{"compound": "SrCo₂O₄", "space_group": "No. 59", "method": "HSE06", "calculated minimum direct energy gap [eV]": 4.11, "calculated Eg^SOC [eV]": 4.03}
{"compound": "rutile GeO₂", "method": "HSE06", "calculated minimum direct energy gap [eV]": 3.82, "calculated Eg^SOC [eV]": 3.82, "crystallographic density Dx [g cm⁻³]": 6.25, "energy above the convex hull of competing phases [meV per atom]": -457, "observed": "band gap = 4.6 eV (rutile), band gap = 4.68 eV (rutile), density = 6.239 g/cm³ (α, tetragonal, 293 K)"}
{"compound": "LiNdTi₂O₆", "space_group": "No. 26", "method": "HSE06", "remark": "4f levels left out", "calculated minimum direct energy gap [eV]": 4.87}
{"compound": "BeCdSn₂As₄", "space_group": "No. 82", "method": "r²SCAN", "calculated minimum direct energy gap [eV]": 0.46, "calculated Eg^SOC [eV]": 0.36}
{"compound": "Ge₂As₂Te₅", "space_group": "No. 164", "method": "HSE06", "calculated minimum direct energy gap [eV]": 0.60}
{"compound": "CaMgSi₂O₆ diopside", "method": "HSE06", "calculated minimum direct energy gap [eV]": 6.96, "crystallographic density Dx [g cm⁻³]": 3.25, "energy above the convex hull of competing phases [meV per atom]": -8, "observed": "density = 3.31 g/cm³ (diopside)"}
{"compound": "P₄S₆", "space_group": "No. 11", "method": "HSE06", "calculated minimum direct energy gap [eV]": 3.10}
{"compound": "Cs2SnSe3", "space_group": "C2/m", "method": "HSE06", "calculated minimum direct energy gap [eV]": 2.80, "calculated Eg^SOC [eV]": 2.75}
{"compound": "Ba₃Sr₄O₇", "space_group": "No. 71", "method": "HSE06", "calculated minimum direct energy gap [eV]": 3.84}
{"compound": "AgAl₃As₂Se₂", "space_group": "No. 115", "method": "HSE06+D3", "calculated minimum direct energy gap [eV]": 2.21, "calculated Eg^SOC [eV]": 2.09, "crystallographic density Dx [g cm⁻³]": 4.49, "energy above the convex hull of competing phases [meV per atom]": 33}
{"compound": "Mg₃Se₂S", "space_group": "No. 9", "method": "HSE06", "calculated minimum direct energy gap [eV]": 3.81, "calculated Eg^SOC [eV]": 3.71}
{"compound": "Mg₃ZnSe₄", "space_group": "No. 215", "method": "HSE06", "calculated minimum direct energy gap [eV]": 3.20, "calculated Eg^SOC [eV]": 3.07}